Simulation summary

formula & space group & functional & ΔEf [eV/atom] \\
\hline
ordered LaAs0.5Sb0.5 & P4/mmm & PET-OMat-S (machine-learned potential) & -1.37 \\
TiNb3C4 & Pm-3m & SevenNet-0 (machine-learned potential) & -0.64 \\
Sr3AuN & Pm-3m & HSE06 & -0.51 \\
PbCd2SeS2 & Cm & MS1 & -0.50 \\